Simulation summary

Within LDA, CoNiAgCu (Pmm2) (+0.5% uniaxial strain along [001]) is found to have a V/N of 12 Å³/atom.

Within r2SCAN, FeIr₃Ga₂ (P4/mmm) (+1% biaxial strain in the (110) plane) is found to have a near-Fermi-level density of states (DOS, window half-width ≈ 0.2 eV) of 0.291 states/eV per atom, a spin polarisation near the Fermi level of -33.27 % and a max. atomic spin moment m_s of 3.357 Bohr magnetons.

U₂N₂S (P3̄m1) was studied in r²SCAN-L (remark: doubtful), where its V/N equals 17 Å³/atom.

Within r2SCAN, Al₂TaC₂ (C2/m) (C2/m order) is found to have a density of 7.338 g/cm^3, an average nearest-neighbour interatomic distance of 2.097 Å, a lattice constant a of 5.314 Å, a b-axis lattice constant of 8.894 Å, a unit-cell edge length c of 5.231 Å and a lattice parameter β (conventional cell) of 108.6 deg.

TaW₂S₂Se₄ (P3m1) was studied in r²SCAN-L (remark: doubtful: it includes the strain energy of another functional's geometry), where its ΔE_f equals -0.8 eV/atom.

Within vdW-DF-cx, KOsOBr₄ (C2/m) is found to have a ΔE_f of -1.2 eV/atom.

La₆In₃PSe₂ (C2/m) was studied in HSE06, where its computed energy band gap equals 0.0 eV.

Within SCAN+rVV10, Fe₃As₂O₈ (P1̄) (+2% biaxial strain in the (001) plane) is found to have a max. atomic spin moment m_s of 3.665 Bohr magnetons.